DFT results

Compound & Symmetry & Method & Result \\
\hline
Zn4S2SeTe & Pm, #6 & DFT (r2SCAN) & average distance from Zn to its 4 nearest neighbors 2.447 angstrom \\
ordered Zn0.75Hg0.25Se & Amm2, #38 & DFT (r2SCAN) & average distance from Zn to its 4 nearest neighbors 2.475 angstrom \\
Mg2Zn3S3Se2 & Cm & hybrid DFT (HSE06) & average distance from Zn to its 4 nearest neighbors 2.398 angstrom; average distance from Mg to its 4 nearest neighbors 2.506 angstrom \\
Cd3Zn2Se4Te & Cm, #8 & DFT (r2SCAN) & average distance from Zn to its 4 nearest neighbors 2.516 angstrom \\
Hf2Zr2Co4ZnCd & C2, #5 & DFT (r2SCAN) & average distance from Zn to its 4 nearest neighbors 2.486 angstrom; average distance from Cd to its 4 nearest neighbors 2.633 angstrom \\
Sr2Zn3NiSi4N2 & C222 & DFT (r2SCAN) & average distance from Zn to its 4 nearest neighbors 2.447 angstrom \\
Zn5CdS4Te2 & Cm, #8 & hybrid DFT (HSE06) & average distance from Zn to its 4 nearest neighbors 2.461 angstrom; average distance from Cd to its 4 nearest neighbors 2.645 angstrom \\
Zn3CdSeS2Te & Cm & hybrid DFT (HSE06) & average distance from Zn to its 4 nearest neighbors 2.482 angstrom; average distance from Cd to its 4 nearest neighbors 2.593 angstrom \\
MgZn3S2Se2 & Pm, #6 & DFT (r2SCAN) & average distance from Zn to its 4 nearest neighbors 2.408 angstrom \\
ordered Zn0.5Hg0.5Se & Cmmm, #65 & DFT (r2SCAN) & average distance from Zn to its 4 nearest neighbors 2.470 angstrom \\
Zn2HgAsI3 & Pm, #6 & DFT (r2SCAN) & average distance from Zn to its 4 nearest neighbors 2.639 angstrom \\
Mg3Zn2S2SeTe2 & Cm, #8 & DFT (r2SCAN) & average distance from Zn to its 4 nearest neighbors 2.475 angstrom; average distance from Mg to its 4 nearest neighbors 2.635 angstrom \\
MgZnHg4S5Se & Cm & DFT (r2SCAN) & average distance from Zn to its 4 nearest neighbors 2.369 angstrom; average distance from Hg to its 4 nearest neighbors 2.580 angstrom \\
Cd2BeZnS2Se2 & Pm, #6 & DFT (r2SCAN) & average distance from Zn to its 4 nearest neighbors 2.421 angstrom; average distance from Be to its 4 nearest neighbors 2.264 angstrom \\
Mg2ZnCd3Se4Te2 & Cm & hybrid DFT (HSE06) & average distance from Zn to its 4 nearest neighbors 2.586 angstrom; average distance from Cd to its 4 nearest neighbors 2.688 angstrom \\
Mg2Zn3CdS2Se4 & P1 & hybrid DFT (HSE06) & average distance from Zn to its 4 nearest neighbors 2.448 angstrom \\